Computed values

amorphous In-Ga-Zn oxide (In:Ga:Zn = 1:4:1), O atom (bonded to 3 Ga; 3.63 Å from the defect) at interstitial H (charge -1; as a hydroxyl; nearest metals Ga at 2.4 Å, Ga at 2.5 Å, In at 2.6 Å, Ga at 2.7 Å and In at 2.9 Å) by r²SCAN (remark: such values missed their lab check; a learned potential made the glass; metals trap two of the electrons, and in HSE06 such forms are almost never as stable as charge +1; includes a lasting rearrangement of the glass) -> electric quadrupole coupling constant C_Q of the O-17 nucleus 5.04 MHz, EFG asymmetry parameter η 0.26
clean TiN(100), bis(tert-butylimido)bis(dimethylamido)molybdenum adsorbed on a full inhibitor layer of aniline (bound by aniline → C6H6N* + ½ H2; 4.5 per nm²), 1.78 nm² supercell by rev-vdW-DF2//r2SCAN+rVV10 (remark: not checked against measurements; its electronic state is in doubt) -> molecular adsorption energy, E(surface + molecule) − E(surface) − E(molecule) -0.62 eV
interstitial Cu in amorphous Sc2O3, charge state q = +1, arithmetic mean over cells by r2SCAN+rVV10 on r2SCAN geometries (remark: not checked against measurements; a learned potential made the glass) -> barrier to diffuse 10 Å from its lowest-energy site 1.51 eV
free pair of neutral chlorine and scandium atoms, lowest-energy electronic solution found by scalar-relativistic r2SCAN -> ε_HOMO(R = 0.15 Å) -7.17 eV, ε_HOMO(R = 0.2 Å) -5.56 eV, ε_HOMO(R = 0.25 Å) -4.54 eV, ε_HOMO(R = 0.3 Å) -3.64 eV, ε_HOMO(R = 0.35 Å) -2.13 eV, ε_HOMO(R = 0.4 Å) -2.49 eV
a Si dangling bond (backed by three Si) near the interface of Al2O3 on Si(001), 0.9 Å into the Si from interface 1, the upper (001) face of Si against Al2O3 by HISS (remark: one site in one model; the same calculation in HSE06 failed its lab check) -> disproportionation energy U_eff for 2 D^q → D^(q+1) + D^(q−1), q = 0 0.70 eV
InGaZnO4 in the amorphous phase, Zn atom (bonded to 4 O at 1.93 to 2.15 Å), sample 2, generated by quenching, no defect introduced by r2SCAN with semicore states (remark: such values missed their lab check; a learned potential made the glass; the sign means little, as η is near 1) -> ⁶⁷Zn NQCC (C_Q) -25.0 MHz
O–I bond scission on electron attachment to gas-phase IO giving O⁻ and neutral I by ωB97M-V//ωB97X-D3(BJ) (remark: not checked against measurements) -> thermochemical reaction threshold ΔE(0 K) 0.69 eV
a-Al2O3 (7.2 OH/nm²), reaction Mo(C6H6)2 → Mo(C6H6)* + C6H6 at a full inhibitor layer of bis(dimethylamino)dimethylsilane (bound by SiMe2(NMe2)2 + H* → SiC4H12N* + C2H7N; 1.8 per nm²), less one molecule per cell,, in-plane cell area 1.11 nm², pressure of the gas 10 Pa by transition-state theory on HSE06-D3(BJ)//r2SCAN+rVV10 (remark: not checked against measurements; a structure isn't fully relaxed; from a constrained structure, not a true saddle; one patch of a glass that a learned potential made; the slab has a lower form; the true top may be higher; with estimated vibrations) -> log10 of the reaction probability per impingement at T = 250 °C -16.6
CHNH adsorbate on the aluminum-terminated (001) face of θ-CuAl2 by rev-vdW-DF2 (remark: this method missed its lab check) -> formation energy E_f with respect to gaseous CH4, NH3 and H2 0.84 eV
gaseous [CuI]2, name: copper monoiodide dimer by r2SCAN-D4//ωB97X-D3(BJ) (remark: not checked against measurements; probably a little low, as the bonds to iodine come out too short) -> electron affinity at the fixed neutral geometry 0.88 eV, VDE (rearranged anion) 2.43 eV
grain-boundary Al in bcc Mo, S3 (111)[1-10] symmetric tilt boundary, one segregated atom for every 0.69 nm² of boundary by RPBE (remark: only its sign in r2SCAN was checked against measurements) -> solute-induced change in the work of separation per solute atom in the Rice-Wang model, lowest-energy site on either fracture surface (negative = embrittling) -0.42 eV
clean RuAl(110), surface Ru atom (bonded to 6 Al and 4 Ru, and to N of the adsorbate; 0.2 Å above the adsorbate-free surface's top heavy atom) beside intact adsorbed NF3, surface concentration Γ = 1.00 nm⁻² by RPBE ΔSCF on r2SCAN+rVV10 geometries (remark: its lab check passed, but had no case like this; at best metastable, as a reacted form is lower) -> Ru 3d5/2 CLS relative to the substrate component 0.33 eV
Ga2O3 in the amorphous phase, Ga atom (neighbours O at 1.83, 1.86 and 1.87 Å; H at 1.55 Å; nearest metal Ga at 3.04 Å; 1.55 Å from the defect) at an O vacancy holding one H (charge -1; as H on metal; the missing O was bonded to 3 Ga; nearest metals Ga at 1.3 Å, Ga at 1.6 Å, Ga at 2.6 Å, Ga at 3.5 Å and Ga at 3.5 Å) by r2SCAN ΔSCF (remark: not checked against measurements; a learned potential made the glass; metals trap two of the electrons, and in HSE06 such forms are almost never as stable as charge +1; without the cell's charged background, about 0.2 eV higher per unit of positive charge) -> Ga 2p binding energy relative to the average for gallium in the defect-free film -0.05 eV
gas-phase dissociation ZnCl(dmae)⁻ → Zn(dmae) + Cl⁻, dmae: 2-dimethylaminoethoxo by ωB97M-V//ωB97X-D3(BJ) (remark: not checked against measurements) -> energy of dissociation at 0 K 1.34 eV
amorphous In-Ga-Zn oxide (In:Ga:Zn = 2:1:1), O atom (neighbours Ga at 1.87 Å (which has 5 O), In at 2.06 Å (6 O), In at 2.10 Å (5 O)), defect-free, quenched sample 3, 1 eV broadening, energy scale calibrated to ZnO's measured peak by r2SCAN with a full core hole (remark: such values missed their lab check; a learned potential made the glass) -> onset energy of the oxygen K-edge NEXAFS spectrum at the 0.25 Mb level 531.72 eV, E_centroid (O K-edge XAS, 528–548 eV) 538.57 eV, photon energy of the 1st of 3 absorption maxima at the oxygen K edge 533.6 eV, O K-edge XAS peak position (peak 2 of 3) 535.9 eV, energy of the 3rd of 3 peaks in the O K-edge XAS spectrum 538.8 eV
SZn (space group F-43m, No. 216), (111) ISF, normal strain of +3% across the plane (positive = tensile), σ⊥ held at the resulting value and its work included, one per 45 Å in a periodic cell by TASK on r2SCAN geometries (remark: not checked against measurements) -> calculated bandgap of the fault-free crystal 3.682 eV
capture of a free electron by vapor-phase RuI2(CO)2 with dissociation to RuI2(CO)⁻ + CO by CCSD(T)//ωB97X-D3(BJ) (remark: not checked against measurements) -> thermochemical reaction threshold ΔE(0 K) -1.60 eV
substrate-free TiO2 film (tetragonal rutile, P42/mnm) with (110) orientation and 4 layers of cations, 2×1 periodicity, 2 × (oxygen exchanged for NH) on each of the two faces per 38 Å² cell by PBEsol on r2SCAN+rVV10 geometries (remark: not checked against measurements) -> surface energy (mean of both faces, relative to the crystal and free NH3 and H2O at 0 K) 1.3 J/m², substitution energy relative to the clean slab, per O replaced by NH, with NH3 as reactant and H2O as by-product (negative if exothermic) 0.967 eV
second intermediate in the aqueous cleavage of the B-N bond of B(OH)2-NHSiH3 (a cluster model of SiBN) by water (helped by H3PO4), 3 further explicit waters, etchant at 1 mol/L, associative path; at this point: adduct by ωB97M-V/SMD//B3LYP-D4 -> B-N WBO (bond to leaving group) 0.59, net atomic charge of the boron centre from intrinsic atomic orbitals 0.86 e, q_IAO(leaving N) -0.86 e
non-crystalline In–Ga–Zn oxide with [In]:[Ga]:[Zn] = 5:1:6, Zn atom (bonded to 4 O; 3.40 Å from the defect) at an O vacancy (charge 0; the missing O was bonded to 2 In and 1 Ga; nearest metals Ga at 1.5 Å, In at 1.8 Å, Zn at 3.2 Å, In at 3.3 Å and Zn at 3.4 Å) by LAK on r2SCAN geometries (remark: such values missed their lab check; a learned potential made the glass; includes a lasting rearrangement of the glass) -> ⁶⁷Zn NQCC (C_Q) -18.3 MHz
fluorine substituting for oxygen in amorphous indium gallium zinc oxide (In:Ga:Zn = 1:2:1), O site, d(O–Zn) = 1.87, 1.91 Å and d(O–In) = 1.99 Å in the pristine structure, EF = E_CBM, chemical potentials from ½F2 and ½O2 by DD-PBE0 (remark: a learned potential made the glass; not checked against measurements; one site in one model) -> E_form, charge state +1 -0.10 eV
a free-standing (001) film of 6 cation layers cut from polar orthorhombic (Pca21) HfO2, polar axis c, with 4 H2O taken up on each face per 26 Å² cell, faces named by its polarization as cut by LDA on r2SCAN+rVV10 geometries (remark: the same calculation in r2SCAN+rVV10 missed its lab check; the film left that phase as it relaxed, and what it became depends on the search; rough, as the bare film leaves this phase) -> total-energy change on adsorption per H2O added to the pristine slab (negative if stabilizing) -1.480 eV
non-crystalline In–Ga–Zn oxide with [In]:[Ga]:[Zn] = 4:1:1, O atom (bonded to 3 In and 1 Zn; 3.09 Å from the defect) at interstitial H (charge -1; as H on metal; nearest metals Zn at 1.6 Å, In at 1.8 Å, In at 3.0 Å, Ga at 3.2 Å and In at 3.2 Å) by LAK on r2SCAN geometries (remark: such values missed their lab check; a learned potential made the glass; usually not the lowest form at this charge) -> electric quadrupole coupling constant C_Q of the O-17 nucleus 4.15 MHz
ZrO2 (polar orthorhombic, No. 29) doped with La and Nb on 3.12% and 3.12% of the cation sites respectively, no applied stress, one quasirandom Zr30LaNbO64 supercell, single-domain homogeneous reversal by way of the T phase (P4_2/nmc) by r2SCAN+rVV10 (remark: this method missed its lab check; real films switch at far lower fields) -> forward-switching intrinsic Ec, from the steepest gradient of the energy–polarization path 9.4 MV/cm, intrinsic switching field from the maximum slope of the energy path, backward 9.5 MV/cm
a-SiO2 (4.1 OH/nm²), tetrakis(dimethylamido)titanium adsorbed on a full inhibitor layer of bis(dimethylamino)dimethylsilane (bound by SiMe2(NMe2)2 + H* → SiC4H12N* + C2H7N; 2.1 per nm²), less one molecule per cell,, 1.45 nm² supercell by r2SCAN+rVV10 (remark: not checked against measurements; one patch of a glass that a learned potential made; the reference layer relaxed to a lower form; the slab has a lower form) -> molecular adsorption energy, E(surface + molecule) − E(surface) − E(molecule) -0.76 eV
wurtzite AlN (space group P63mc), N on Al's site, charge +3, spin 1/2, about Cs symmetry, nucleus: Al with 4 N at 1.87 to 1.91 Å, 1.91 Å from the atom with the most spin by DD-PBE0 on HSE06 geometries -> aluminum-27 nuclear quadrupole coupling eQV_zz/h 5.62 MHz, spin density integrated over the atom's Voronoi cell 0.002 electrons
gas-phase reaction Mo(NEt2)5 → Mo(NEt2)4 + NEt2 by a collision-limit estimate on ωB97M(2)//PBE0-D3(BJ) (remark: not checked against measurements) -> log10 of the upper limit to the high-pressure-limit rate constant (s⁻¹) at 200 °C 9.8, log10 of the upper limit to the high-pressure-limit rate constant (s⁻¹) at 300 °C 11.5, log10 of the upper limit to the high-pressure-limit rate constant (s⁻¹) at 400 °C 12.7
free pair of neutral selenium and ruthenium atoms, lowest electronic state found, head-on collision, vs. center-of-mass energy by scalar-relativistic CCSD(T) (remark: not checked against measurements) -> minimum interatomic separation R_min in a collision at 1 eV 1.748 Å, minimum interatomic separation R_min in a collision at 3 eV 1.680 Å, minimum interatomic separation R_min in a collision at 10 eV 1.538 Å, minimum interatomic separation R_min in a collision at 30 eV 1.352 Å, minimum interatomic separation R_min in a collision at 100 eV 1.113 Å, minimum interatomic separation R_min in a collision at 300 eV 0.878 Å
[In(CH3N5)(OH)(H2O)4]2+ = [In(CH3N5)(OH)2(H2O)3]+ + H+ (aqueous), ligand, in any protonation state: 5-aminotetrazolate by LC-ωPBE-D3(BJ)/SMD//B3LYP-D4 with no outer waters and a literature proton hydration energy (remark: the same calculation in ωB97M-V/SMD missed its lab check; the method's mean absolute error on like measurements is 4.1 log units) -> pKa (25 °C) 5.7
GaN (space group P63mc, No. 186), wurtzite, [2-1-10] tension under constant 2 GPa hydrostatic tensile stress, other stress components relaxed, stress and strain relative to the hydrostatic state by r²SCAN -> enthalpy change ΔH at a tensile strain of 15% 185.2 meV/atom, enthalpy change ΔH at a tensile strain of 17.5% 239.8 meV/atom, enthalpy change ΔH at a tensile strain of 20% 297.5 meV/atom, enthalpy change ΔH at a tensile strain of 22.5% 357.0 meV/atom, enthalpy change ΔH at a tensile strain of 25% 417.1 meV/atom, enthalpy change ΔH at a tensile strain of 27.5% 476.8 meV/atom
Si–Si bond rupture on H₂O attack in aqueous medium (silicon represented by the cluster SiF3–SiH3), in neat water with 3 additional explicit waters, associative route by ωB97M-V/C-PCM//B3LYP-D4 (remark: this method missed its lab check) -> overall free-energy barrier ΔG‡ (25 °C, largest climb from the reactants or any earlier minimum) 114.6 kJ/mol, base-10 logarithm of the per-bond Eyring rate (s⁻¹) in neat water at 25 °C -7.3
non-crystalline In–Ga–Zn oxide with [In]:[Ga]:[Zn] = 4:2:3, O atom (bonded to 2 In and 1 Ga; to 3 In and 1 Ga without the defect; 3.71 Å from the defect) at interstitial H (charge +1; as a hydroxyl; nearest metals Zn at 2.4 Å, In at 2.5 Å, Zn at 2.6 Å, In at 2.7 Å and Ga at 3.0 Å) by LAK on r2SCAN geometries (remark: such values missed their lab check; a learned potential made the glass) -> electric quadrupole coupling constant C_Q of the O-17 nucleus 3.52 MHz